Simulation summary

Compound, Symmetry, Case, Functional, Remark, Ru–C stretching force constant for the 3 nearest C neighbors [eV/Å²], Ru–C stretching force constant for the 4th nearest C atom [eV/Å²]
4H-SiC, P63mc, "Ru on Si's site, 4H polytype, hexagonal (h) Si site, charge +1, 1 unpaired electron", PBEsol, "rough, as its electronic state depends on the k-points; the force constants are rough; sensitive to a small gap between the defect's levels", 11.9, 12.3